Within r2SCAN+rVV10, the reaction [S]* + Hf(NEtMe)4 → NEtMe* + [S]Hf(NEtMe)3* (Hf(NEtMe)4 = tetrakis(ethylmethylamido)hafnium) at a full inhibitor layer of butanethiol (bound by BuSH → C4H9* + S* + ½ H2; 2.7 per nm²) on bare W(110) surface (cell footprint 1.48 nm²) (remark: an unconfirmed saddle) is found to have a Bader charge on the reacting W atom in the transition state of 0.20 e, a Bader charge on the reacting S atom in the transition state of -0.89 e, a Bader charge on the reacting Hf atom in the transition state of 2.41 e and a Bader charge on the reacting N atom in the transition state of -1.22 e.
Within r2SCAN+rVV10, the etch step NF3(g) → 2 F (each on 1 W) + NF (on 1 O) (NF3 breaking its N-F bond) on bare (001) surface of monoclinic WO<sub>3</sub> (simulation cell with a 1.08 nm² cross-section parallel to the surface) is found to have a Bader charge on the reacting W atom in the transition state of 3.21 e, a Bader charge on the reacting O atom in the transition state of -1.06 e, a Bader charge on the reacting N atom in the transition state of 0.90 e and a Bader charge on the reacting F atom in the transition state of -0.61 e.
Within r2SCAN+rVV10, the reaction Ru(EtCp)2 → C14H17Ru* + H* (by C-H scission; Ru(EtCp)2 = bis(ethylcyclopentadienyl)ruthenium) at a full inhibitor layer of aniline (bound by aniline → C6H6N* + ½ H2; 3.4 per nm²), less one molecule per cell, on bare WC(0001), ending in W (0.88 nm² cell) is found to have a Bader charge on the reacting W atom in the transition state of 1.01 e, a Bader charge on the reacting C atom in the transition state of -0.44 e and a Bader charge on the reacting H atom in the transition state of -0.16 e.